crystal	symmetry	functional	lowest q = 0 optical phonon frequency ν_opt (minus sign if imaginary) [cm⁻¹]
TiSi2-type Al2Ru	-	DFT-PBEsol	131.7
CoSb3	Im-3	DFT-PBE	76.15
ordered ZnS0.5Te0.5	P3m1	Stillinger-Weber (force field)	84.85
ordered Sn0.1Si0.4Ge0.5	I-4	DFT-PBEsol	92.70